Simulation summary

We ran r2SCAN with HSE06's shift on amorphous Si50Sb11Te20Se19 (remark: a learned potential made the glass; this method failed a lab check: Tauc gap, between like materials) and found that its calculated Tauc band gap is 1.17 eV.
When amorphous Ge38As14Se48 is calculated with r²SCAN (remark: a learned potential made the glass), the static dielectric constant is 15.6.
When amorphous Si₀.₇Ca₀.₃O₀.₉₆N₀.₄₉ is calculated with r2SCAN with HSE06's shift (remark: a learned potential made the glass), the calculated Tauc band gap is 5.58 eV and the index of refraction (n) for 633 nm light is 1.746.
When amorphous Se₅₄Ge₂₂Sb₁₆Ga₈ is calculated with r2SCAN with HSE06's shift (remark: a learned potential made the glass; this method failed a lab check: Tauc gap, between like materials), the calculated Tauc band gap is 1.12 eV.
We ran r²SCAN on amorphous HfO₂-doped In₂O₃ (24.6 mol% HfO₂) (remark: a learned potential made the glass) and found that its static dielectric constant is 17.5.
We ran r2SCAN with HSE06's shift on amorphous S₄₃As₃₄Se₂₃ (remark: a learned potential made the glass) and found that its index of refraction (n) for 1550 nm light is 2.558.
We ran r²SCAN on amorphous In44Zn37Sn19 oxide (remark: a learned potential made the glass) and found that its static dielectric constant is 14.9.
When amorphous Si₃₈Ge₃₁Se₃₁ is calculated with r2SCAN with HSE06's shift (remark: a learned potential made the glass), the index of refraction (n) for 1550 nm light is 3.514.
When amorphous Se₅₄Ge₃₀Ga₉Si₇ is calculated with a learned potential, the density ρ is 4.417 g/cm³, the atomic number density is 36.60 atoms/nm³ and the ⟨CN⟩ is 3.023.
When amorphous Al₂O₃-HfO₂-TiO₂ (32.4 mol% HfO₂ and 26.8 mol% TiO₂, balance Al₂O₃) is calculated with r2SCAN with HSE06's shift (remark: a learned potential made the glass), the calculated Tauc band gap is 4.36 eV and the index of refraction (n) for 633 nm light is 1.944.
We ran r2SCAN with HSE06's shift on amorphous In₂O₃-ZnO-SnO₂-GeO₂ (31.8 mol% SnO₂, 17.6 mol% In₂O₃ and 16.5 mol% GeO₂, balance ZnO) (remark: a learned potential made the glass) and found that its index of refraction (n) for 633 nm light is 2.032.
We ran r2SCAN+rVV10 on amorphous Se₄₃Te₄₀Ge₁₁Ag₆ (remark: a learned potential made the glass) and found that its density ρ is 5.320 g/cm³, its Young's modulus is 20.2 GPa, its CN_avg is 2.64, its average bond distance is 2.617 Å and its energy of formation from the elements is 0.00844 eV atom⁻¹.
When amorphous Te₅₈S₃₄As₈ is calculated with r2SCAN+rVV10 (remark: a learned potential made the glass), the density ρ is 4.760 g/cm³, the Young's modulus is 18.3 GPa, the CN_avg is 2.24, the average bond distance is 2.577 Å and the energy of formation from the elements is 0.103 eV atom⁻¹.
We ran r2SCAN with HSE06's shift on amorphous Se₅₇Sb₂₀Te₁₅Ge₈ (remark: a learned potential made the glass; this method failed a lab check: Tauc gap, between like materials) and found that its calculated Tauc band gap is 1.19 eV.
When amorphous C₀.₅₁H₀.₄₉ (density 1.716 g/cm³) is calculated with r2SCAN+rVV10 (remark: a learned potential made the glass), the Young's modulus is 91.6 GPa, the CN_avg is 3.47, the average bond distance is 1.483 Å, the energy of formation from the elements is 0.0722 eV atom⁻¹ and the hydrostatic pressure is 7.8 GPa.
We ran r2SCAN with HSE06's shift on amorphous PbO-Nb₂O₅-HfO₂-Bi₂O₃ (24.2 mol% HfO₂, 16.4 mol% Nb₂O₅ and 4.8 mol% Bi₂O₃, balance PbO) (remark: a learned potential made the glass) and found that its calculated Tauc band gap is 3.53 eV and its index of refraction (n) for 633 nm light is 2.298.